Calculated properties

r2SCAN+rVV10//rev-vdW-DF2 gives the reaction SiF3CH3* → CH3* + SiF3* on Si/Ti-terminated C54-TiSi2(131) (axes a < b < c) (remark: not checked against measurements) a ΔrE for separately adsorbed species of -0.43 eV.

rev-vdW-DF2 predicts that an ordered monolayer of the sulfonic acid C8H18O3S (R-SO3H → RSO3* + ½ H2, R = octyl) on bare Ni(111) surface (grafting density 3.85 molecules/nm², 1 per simulation cell) (remark: not checked against measurements) has an average reaction energy per adsorbate (uncoated surface and gas as reference, negative = favourable) of -1.59 eV, a reaction energy per unit area relative to the uncoated surface and gas-phase molecules (negative = favorable) of -6.1 eV/nm² and a bare-substrate work function of 5.37 eV.

r2SCAN-D4//ωB97X-D3(BJ) gives the gas-phase dissociative ionization e⁻ + SiCl3(iPr-amd) → SiCl3 + iPr-amd⁺ (rearranged) + 2 e⁻ (iPr-amd: N,N'-diisopropylacetamidinato) (remark: not checked against measurements) a thermochemical threshold at 0 K of 9.58 eV.

harmonic transition-state theory on r2SCAN+rVV10//rev-vdW-DF2 gives the formation of NH2NH* and H* from N2H4* on the Ru(10-15) slab with Cp preadsorbed at a surface density of 1.8 nm⁻² (simulation cell of 1.69 nm² in the surface plane) (remark: the same calculation in rev-vdW-DF2 missed its lab check on clean surfaces' barriers) a log10 of the forward rate constant in s⁻¹ at 200 °C of 7.8, a log10 of the forward rate constant in s⁻¹ at 300 °C of 8.8, a log10 of the forward rate constant in s⁻¹ at 400 °C of 9.5 and a log10 kb (s⁻¹ per site, unit coverages) at 300 °C of 2.3.

optB88-vdW on rev-vdW-DF2 geometries gives an ordered monolayer of the sulfonic acid C6H6O3S (R-SO3H → RSO3* + H*, R = phenyl, H* on a surface anion) on bare monoclinic HfO2(001) (remark: this kind of calculation missed its lab check; at one density or more, includes a rearrangement of the surface) a surface density that minimises the energy per molecule, of the two values 2.53 and 3.79 of 2.53 molecules/nm².

ωB97M-V//r2SCAN+rVV10 predicts that the reaction Mg(OH)* + Cl* + H2O(g) → Mg(OH)2* + HCl(g) at a top Mg atom (originally bonded to 5 Cl) on MgCl2(10-14) (lateral cell area of 1.56 nm²) (remark: not checked against measurements) has a ligand uptake energy (negative = exothermic) of 0.19 eV.

a mean-field microkinetic model on optB88-vdW//rev-vdW-DF2 (worse than guessing on published processes) gives thermal ALD of NiAl on Al-terminated NiAl(100) from Ni(dmap)2, then AlCl3, then H2 (doses: 10 Pa for 2 s then 100 Pa for 10 s then 100 Pa for 10 s, with 5 s purges, dmap: 1-dimethylamino-2-propoxide) (remark: this model missed its lab check; growth from the precursor alone may be false; the precursor already loosens a ligand as it lands; the model has no sink for the precursor's carbon, so any that stays limits growth; saturation is unsure, as dense layers rebuild the surface; unlimited, CVD-like growth from an endless supply of gas, off the film's composition, with solid Al2O3 favoured) a net GPC (Al, 200 °C) of 0.15 atoms/nm² and a net GPC (Ni, 200 °C) of 910 atoms/nm².

LAK on r2SCAN geometries gives an O atom (bonded to 1 In, 1 Ga and 1 Zn; 3.18 Å from the defect) at an O vacancy (charge 0; the missing O was bonded to 1 In, 1 Ga and 1 Zn; nearest metals Ga at 1.5 Å, In at 1.6 Å, Zn at 2.2 Å, Ga at 3.3 Å and Ga at 3.6 Å) in a-InGaZnO (In:Ga:Zn = 1:4:1) (remark: such values missed their lab check; a learned potential made the glass) a ¹⁷O QCC (C_Q) of 5.52 MHz.

RPBE on rescaled r2SCAN geometries gives fluorine trapped by the boron vacancy in hexagonal TaB2 (P6/mmm) (F neighboring 1 B, incl. B vacancy formation, μ_F from F2(g), μ_B from pure B) (remark: not checked against measurements; the real crystal is probably full of vacancies, unlike this ideal one) a dissolution energy neglecting zero-point vibrations of 1.38 eV and an energy of solution corrected for zero-point vibrations using r2SCAN frequencies of 1.43 eV.

optB86b-vdW on r2SCAN geometries predicts that Os migration by the vacancy mechanism in TiAlN2 (I41/amd) (an ordered alloy, on N's site, paired with a vacancy of N) (remark: not checked against measurements; activation energies built on it missed their lab check) has a barrier to long-range 3D migration of 3.48 eV and a highest saddle-point energy for solute jumps, relative to the most stable solute–vacancy pair of 0.96 eV.

r2SCAN+rVV10 predicts that the band of the skeletal bend at N bonded to two C and two Ga (mixed with the skeletal bend at Ga bonded to four N; rock of CH3 bonded to N; the higher in wavenumber of 2 such; one mode per cell) at the reacting site after the step Hf(NMe2)4 → Hf(NMe2)3* + NMe2* on GaN(10-10), clean surface (lateral cell size 1.0 nm²) (remark: the product may have lower forms) has a contribution of the assigned motion to the band of 43 %.

HSE06+D3(BJ) predicts that an extra hydrogen atom in an interstitial position near the boundary between HfO2 (amorphous) and WS2 (monolayer) (6.0 Å deep in the amorphous HfO2 measured from interface #1, number of bonds: 1 to O for charge +1 e, 2 to Hf for charge -1 e) (remark: one site in one model) has an integrated spin density in charge state -1 of 0.00 Bohr magnetons, a distance from the H atom to its nearest bonded neighbor, Hf, in the -1 charge state of 1.931 Å and a q_IAO(H), charge state -1 of -0.27 e.